{"formula": "SnSi5C6", "sg": "P3m1", "case": "uniaxial strain ∥ [1-100]: -2%", "xc": "PBEsol", "remark": "doubtful: the gap is so narrow that the bands may be inverted", "hole mass (harmonic mean over directions) [m_e]": 0.600}
{"formula": "K6TaNbO16", "sg": "C2", "case": "(001) biaxial strain, ε = -3%", "xc": "PBE", "remark": "doubtful", "hole mass (harmonic mean over directions) [m_e]": 4.118}
{"formula": "Lu2CH2", "sg": "I-4m2", "case": "same cell size and shape as Y2CH2", "xc": "mBJ", "hole mass (harmonic mean over directions) [m_e]": 0.633}
{"formula": "Pb2ZrTiO6", "sg": "Pmm2", "xc": "r2SCAN", "remark": "doubtful", "hole mass (harmonic mean over directions) [m_e]": 0.591}